## Ti2Sn3Se10 (space group P-1)
r²SCAN+D3(BJ) results
remark: doubtful: this method may have relaxed the cell to another structure than the given one
density of states within about 0.4 eV of the Fermi level: 0.211 states/eV per atom

## Sc6Ge2PTe3 (space group C2/m), neutral Te vacancy (site 1 of 2), 36-atom cell
rev-vdW-DF2 results
density of states within about 0.4 eV of the Fermi level: 0.390 states/eV per atom

## TiWB2 (space group Amm2), W_Ti[0], 28-atom cell
r²SCAN+SOC results
density of states within about 0.4 eV of the Fermi level: 0.262 states/eV per atom

## anti-CdI2-type Ta2C, Ir_Ta, 5.56% Ir
N12 results
density of states within about 0.4 eV of the Fermi level: 0.336 states/eV per atom

## MgSc2In (space group Cmcm), Cd_In, 1 in 12
hybrid DFT (HSE06) results
density of states within about 0.4 eV of the Fermi level: 0.543 states/eV per atom

## NiCoRuSi2 (space group Pmma)
DFT (r2SCAN) results
density of states within about 0.4 eV of the Fermi level: 0.506 states/eV per atom

## 1T-SiTe2 (space group P-3m1), Re_Si, 25% Re
DFT (r2SCAN) results
density of states within about 0.4 eV of the Fermi level: 0.615 states/eV per atom

## Y4AsSe3 (space group I4/mmm), La_Y (next to 2 As and 4 Se), 1 in 16
DFT (r2SCAN) results
density of states within about 0.4 eV of the Fermi level: 0.415 states/eV per atom

## Rh3S8 (space group R-3), Br substituting for S (4-fold site), 1 in 24
hybrid DFT (HSE06) results
density of states within about 0.4 eV of the Fermi level: 0.197 states/eV per atom

## Hf2NbC3 (space group P-3m1)
DFT (LDA) results
density of states within about 0.4 eV of the Fermi level: 0.257 states/eV per atom

## Co2B (space group I4/mcm), Na substituting for Co, 1 in 16
hybrid DFT (HSE06) results
remark: doubtful: the cell isn't fully relaxed
density of states within about 0.4 eV of the Fermi level: 0.193 states/eV per atom
spin polarisation near the Fermi level: 17.59 %
net spin moment of the cell: 24.16 μB
largest spin moment on one atom: 2.013 μB

## TaRh7 (space group Fm-3m), Ta_Rh[0] (next to 12 Rh), 32-atom cell
DFT (r2SCAN) results
density of states within about 0.4 eV of the Fermi level: 0.974 states/eV per atom

## TiMoC (space group R3m)
DFT-PBEsol results
density of states within about 0.4 eV of the Fermi level: 0.732 states/eV per atom

## HfGa2-type TiAl2, V_Ti[0], 24-atom cell
DFT-PBEsol results
density of states within about 0.4 eV of the Fermi level: 0.468 states/eV per atom

## Ta4V3Rh (space group P4/mmm), Ti_V (site 3 of 3), 1 in 12
hybrid DFT (HSE06) results
density of states within about 0.4 eV of the Fermi level: 0.857 states/eV per atom

## ZrTi2Al5 (space group I4/mmm)
BEEF-vdW results
density of states within about 0.4 eV of the Fermi level: 0.532 states/eV per atom

## Ti2Al (space group P-62m), neutral Ti-on-Al antisite, 36-atom cell
hybrid DFT (HSE06) results
density of states within about 0.4 eV of the Fermi level: 0.422 states/eV per atom

## Y2CrMoCSi2 (space group Cm), V substituting for Cr, 1 in 4
DFT (r2SCAN) results
density of states within about 0.4 eV of the Fermi level: 0.367 states/eV per atom

## VHf2Se2S4 (space group C2/m)
rVV10 results
density of states within about 0.4 eV of the Fermi level: 0.452 states/eV per atom
spin polarisation near the Fermi level: 79.87 %
largest spin moment on one atom: 1.148 μB
energy of mixing from VHf2Se6 and VHf2S6 in the P-31m structure: 1.522 meV/atom

## Sr2Au2Al (space group Fdd2), Al_Au[0], 30-atom cell
BLYP results
density of states within about 0.4 eV of the Fermi level: 0.574 states/eV per atom

## SnGe4Si (space group Pm)
r²SCAN+rVV10 results
density of states within about 0.4 eV of the Fermi level: 0.045 states/eV per atom

## Gd6BiO12 (space group R-3), O_i[0], 38-atom cell
DFT (r2SCAN) results
density of states within about 0.4 eV of the Fermi level: 0.212 states/eV per atom
spin polarisation near the Fermi level: 93.36 %
net spin moment of the cell: 82 μB
largest spin moment on one atom: 6.901 μB

## AlGaS2Te (space group Cm)
DFT-PBEsol results
density of states within about 0.4 eV of the Fermi level: 0.140 states/eV per atom

## MnAgIn2Se4 (space group I-42m), neutral Ag-on-In antisite, 32-atom cell
DFT (r2SCAN) results
density of states within about 0.4 eV of the Fermi level: 0.194 states/eV per atom
spin polarisation near the Fermi level: -24.11 %
net spin moment of the cell: 19.31 μB
largest spin moment on one atom: 4.400 μB

## Cr3Si-type V3Pt, Ta_V, 1 in 24
OFR2 results
density of states within about 0.4 eV of the Fermi level: 1.200 states/eV per atom

## VW3Cr2B4 (space group C2)
DFT-PBEsol results
remark: doubtful: it relaxed to a cell whose proportions differ from the given one's by over 8%
density of states within about 0.4 eV of the Fermi level: 0.570 states/eV per atom

## Ba2MgAl3Ge4 (space group C222), Pb_Al (5-fold site), 1 in 9
r²SCAN+rVV10+SOC results
density of states within about 0.4 eV of the Fermi level: 0.286 states/eV per atom

## La3Sn4Bi (space group I4/mcm)
hybrid DFT (HSE06) results
density of states within about 0.4 eV of the Fermi level: 0.461 states/eV per atom

## Ta2RhAl3 (space group P6_3/mmc), Hf_Ta, 1 in 12
DFT-PBEsol results
density of states within about 0.4 eV of the Fermi level: 0.620 states/eV per atom

## Hf4Ti4C5 (space group R3m)
HISS results
remark: doubtful: the average over energy may be far from the value at the Fermi level itself, and can even change the other way
density of states within about 0.4 eV of the Fermi level: 0.309 states/eV per atom

## Pd7SnGe2 (space group Fmmm), Ag_Pd (11-fold site), 1 in 21
SOGGA results
density of states within about 0.4 eV of the Fermi level: 0.337 states/eV per atom

## D022 TiAl3 (space group I4/mmm)
hybrid DFT (HSE06) results
density of states within about 0.4 eV of the Fermi level: 0.332 states/eV per atom